CaCu2SiS2Se2 (Fmm2) / PET-OMAD-S (machine-learned potential) / bulk modulus 62 GPa
MgAlPSe (R3m) / PET-OMat-S (machine-learned potential) / bulk modulus 60 GPa
BaSrCaFeO5 (Imm2) / PBEsol (remark: doubtful) / bulk modulus 119 GPa
Mg2Ge2P3As (C2) / HISS / bulk modulus 74 GPa
MgCd2SbClI2 (Pm) / PBEsol / bulk modulus 17 GPa
ordered FeSn0.5Si1.5 (I4mm) / PET-OMat-S (machine-learned potential) / bulk modulus 136 GPa
CaPbTe2 (R-3m) / LDA / bulk modulus 46 GPa
LiRuBr6 (R-3) / HSE06 (remark: not the ground state) / bulk modulus 13 GPa